DFT results

Calculations on interstitial oxygen near the SiO$_2$-on-Si$_{0.75}$Ge$_{0.25}$(001) interface, Si$_{0.75}$Ge$_{0.25}$ strained to Si (2.4 Å into the amorphous SiO2 from interface 1, bonded to 2 Si at charge 0, bonded to 2 Si at charge -2, Fermi level at the VBM of Si0.75Ge0.25, against O2 molecules) with HISS (remark: one site in one model; its depth differs with its charge; not checked against measurements) yield a defect formation energy in charge state -2 of 2.60 eV. Calculations on interstitially incorporated O close to where an amorphous HfO$_2$ film meets a single layer of MoS$_2$ (0.0 Å into the monolayer MoS2 from interface 2, bonded to 1 Hf + 1 S at charge 0, bonded to 1 Hf + 1 S at charge -2, Fermi level at the VBM of monolayer MoS2, against O2 molecules) with HISS (remark: one site in one model; includes a wider rearrangement of the stack; not converged with the cell's size; not checked against measurements) yield a defect formation energy in charge state 0 of -0.67 eV, a defect formation energy in charge state -1 of 1.42 eV and a defect formation energy in charge state -2 of 3.42 eV. With HSE06 (relaxed in HSE06), we obtain for a single H₂O (molecular or dissociated into 2 OH) in a-InGaO (In:Ga = 3:1) (at a site beside a void where it rests at charge 0 as two hydroxyls, with O bonded to In at 2.06 Å, In at 2.16 Å, and O bonded to In at 2.17 Å, In at 2.21 Å, Fermi level at the conduction band minimum, against water vapour) (remark: a learned potential made the glass; not checked against measurements, and a related check on crystals missed; without dispersion; one site in one model; includes a lasting rearrangement of the glass) a formation energy in charge state 0 of -0.84 eV. Calculations on SiBrCl$_2$ on the Si-terminated ZrSi$_2$(021) surface (axes c < a < b) with rev-vdW-DF2 (remark: this method missed its lab check) yield an E$_{form}$ using HCl, SiH$_4$, HBr and H$_2$ gases as references of -3.54 eV. With RPBE//rev-vdW-DF2, we obtain for SiF2N(CH3)2 adsorbed on Si/Ti-terminated C54-TiSi2(131) (axes a < b < c) (remark: the same calculation in rev-vdW-DF2 missed its lab check) an E$_f$ vs. CH$_4$(g), NH$_3$(g), SiH$_4$(g), HF(g) and H$_2$(g) of -1.24 eV. With optB88-vdW//rev-vdW-DF2, we obtain for CH$_3$CC adsorbed on the Al/Cu-terminated (001) surface of η2-CuAl, indexed with b < c < a (remark: the same calculation in rev-vdW-DF2 missed its lab check) a formation energy referenced to gas-phase CH$_4$ and H$_2$ of 3.71 eV. With rev-vdW-DF2, we obtain for a single H atom bound to the Al/Sc-terminated Al$_3$Sc(111) slab already bearing 5.2 I adatoms per nm² (surface cell area 1.16 nm²) (remark: this method missed its lab check on clean surfaces) a ΔE$_f$ (vs. H$_2$(g)) of -0.32 eV and a change in E$_{ads}$ with respect to the pristine surface (positive = less strongly bound) of 0.11 eV. With HSE06, we obtain for interstitial O near the interface of SiO2 on the polar faces of 4H-SiC (5.0 Å into the amorphous SiO2 from interface 2, the C face, (000-1), of 4H-SiC against SiO2, bonded to 2 Si at charge 0, bonded to 2 Si at charge -2, Fermi level at the VBM of 4H-SiC, against O2 molecules) (remark: one site in one model; its depth differs with its charge; not checked against measurements) a defect formation energy in charge state -1 of 3.40 eV. Calculations on interstitial O near the interface of amorphous HfO2 on amorphous InGa3Zn2O8 (0.2 Å into the amorphous InGa3Zn2O8 from interface 1, bonded to 1 Hf + 1 O + 1 Zn at charge 0, bonded to 1 Hf + 1 In + 1 Zn at charge -2, Fermi level at the VBM of amorphous InGa3Zn2O8, against O2 molecules) with HSE06 (remark: one site in one model; not checked against measurements) yield a defect formation energy in charge state -1 of 3.23 eV. Calculations on Cu(cyclo[CCHCHCHCH])(P(CH3)3) adsorbed on Al/Cu-terminated θ-CuAl2(101) with r²SCAN+rVV10//rev-vdW-DF2 (remark: the same calculation in rev-vdW-DF2 missed its lab check) yield a formation energy w.r.t. Cu(s) + CH$_4$(g) + PH$_3$(g) + H$_2$(g) of 6.79 eV. With HISS, we obtain for interstitial H near the interface of SiO2 on relaxed Si0.25Ge0.75(001) (5.7 Å into the amorphous SiO2 from interface 2, bonded to 1 O at charge +1, bonded to 1 Si at charge -1, Fermi level at the VBM of Si0.25Ge0.75, against H2 molecules) (remark: one site in one model; its depth differs with its charge; not checked against measurements) a defect formation energy in charge state -1 of 2.16 eV. With rev-vdW-DF2, we obtain for SiH$_3$SiH$_2$ on the Ni/Si-terminated (111) surface of NiSi at an initial PF$_3$ coverage of 2.6 nm⁻² (surface cell area 1.16 nm²) (remark: this method missed its lab check on clean surfaces) a formation energy referenced to gas-phase SiH$_4$ and H$_2$ of -0.78 eV and a change in E$_{ads}$ with respect to the pristine surface (positive = less strongly bound) of 0.21 eV. With rev-vdW-DF2, we obtain for adsorbed CHCCHCHCC on the Al-terminated ZrAl$_3$(110) slab in the D0₂₃ structure (remark: this method missed its lab check) a formation energy referenced to gas-phase CH$_4$ and H$_2$ of 7.71 eV. Calculations on atomic H adsorbed on Al-terminated Al3Ta(110) precovered with 21.5 H per nm² (1.4 nm² cell) with RPBE//rev-vdW-DF2 (remark: the same calculation in rev-vdW-DF2 missed its lab check on clean surfaces; the layer rearranges into a higher form than its reference, and a lower one may exist; the layer is metastable) yield a ΔE$_f$ (vs. H$_2$(g)) of 0.41 eV and a change in E$_{ads}$ with respect to the pristine surface (positive = less strongly bound) of 0.27 eV. Calculations on N(CH$_3$)$_2$ adsorbate on RuSi(110) in the CsCl structure, terminated by both Ru and Si, carrying 14.4 preadsorbed Si per nm² (surface cell area 0.97 nm²) with r²SCAN+rVV10//rev-vdW-DF2 (remark: the same calculation in rev-vdW-DF2 missed its lab check on clean surfaces; the surface itself rearranges) yield an energy of formation from CH$_4$(g), NH$_3$(g) and H$_2$(g) of 1.28 eV and a change in E$_{ads}$ with respect to the pristine surface (positive = less strongly bound) of -0.43 eV. With RPBE//rev-vdW-DF2, we obtain for Mo(CH3C(CH2)(CH3)N)((CH3)3CN)(N(CH3)2)2 adsorbed on Mo/Si-terminated tetragonal MoSi2(110) (remark: the same calculation in rev-vdW-DF2 missed its lab check) a formation energy w.r.t. Mo(s) + CH$_4$(g) + NH$_3$(g) + H$_2$(g) of 14.00 eV. Calculations on CH$_3$CNHCH on Co/Si-terminated CoSi$_2$(110) with RPBE//rev-vdW-DF2 (remark: the same calculation in rev-vdW-DF2 missed its lab check) yield an energy of formation from CH$_4$(g), NH$_3$(g) and H$_2$(g) of 4.31 eV. With optB88-vdW//rev-vdW-DF2, we obtain for Hf(cyclo[C(CH2)CHCHCHCH])(CH3O)(MeCp)(CH3) adsorbed on Hf/N-terminated HfN(100) (remark: the same calculation in rev-vdW-DF2 missed its lab check; an adsorbate's ring lies on the surface, and has nearly left its metal) a formation energy w.r.t. Hf(s) + CH$_4$(g) + H$_2$O(g) + H$_2$(g) of 7.68 eV. Calculations on interstitial H near the a-La$_2$O$_3$/a-HfO$_2$ interface (a-HfO$_2$, 3.8 Å from interface 1, 1 O (q = +1) or 2 Hf + 2 La (q = -1) neighbors, E$_F$ at a-La$_2$O$_3$ VBM, chemical potential from the H$_2$ molecule) with HISS (remark: one site in one model; its depth differs with its charge; not checked against measurements) yield a defect formation energy in charge state +1 of -2.85 eV and a defect formation energy in charge state -1 of 4.20 eV. With r2SCAN, we obtain for O_i close to the Si(001)–Si$_4$O$_5$N$_2$ boundary (0.6 Å into the Si from interface 1, bonded to 2 Si at charge 0, Fermi level at the VBM of Si, against O2 molecules) (remark: one site in one model; not checked against measurements) a defect formation energy in charge state 0 of -4.74 eV. With HISS, we obtain for Hf-site Zn near the a-HfO$_2$/a-InGaZn$_4$O$_7$ interface (1.0 Å deep into the amorphous HfO$_2$ from interface 2, 7-fold coordinated by O, Fermi level at a-InGaZn$_4$O$_7$ VBM, hcp Zn and hcp Hf as references) (remark: one site in one model; not converged with the cell's size; a hybrid's energy for a metal is a doubtful reference; not checked against measurements) a defect formation energy in charge state -2 of 14.55 eV. With optB88-vdW//rev-vdW-DF2, we obtain for CH$_2$OH on acac-precovered Mo(110) (2.3 acac/nm²) (1.75 nm² cell, acac: acetylacetonate) (remark: the same calculation in rev-vdW-DF2 missed its lab check on clean surfaces; the layer has a lower arrangement that the search missed) an energy of formation from CH$_4$(g), H$_2$O(g) and H$_2$(g) of 1.04 eV. With optB88-vdW//rev-vdW-DF2, we obtain for a single C atom bound to the Al/Co-terminated CoAl(110) slab already bearing 3.3 I adatoms per nm² (surface cell area 0.91 nm²) (remark: the same calculation in rev-vdW-DF2 missed its lab check on clean surfaces) a formation energy referenced to gas-phase CH$_4$ and H$_2$ of 1.62 eV and a change in E$_{ads}$ with respect to the pristine surface (positive = less strongly bound) of 0.10 eV. With RPBE//rev-vdW-DF2, we obtain for Ni(cyclo[CCHCHCHCH])(NO) adsorbed on Ni-terminated δ-Ni2Si(100) (axes b < a < c) precovered with 15.3 Si per nm² (surface cell area 1.05 nm²) (remark: the same calculation in rev-vdW-DF2 missed its lab check on clean surfaces; the surface itself rearranges; an adsorbed state may be short-lived) an E$_f$ [Ni(s)/CH$_4$(g)/NH$_3$(g)/H$_2$O(g)/H$_2$(g) references] of 8.82 eV.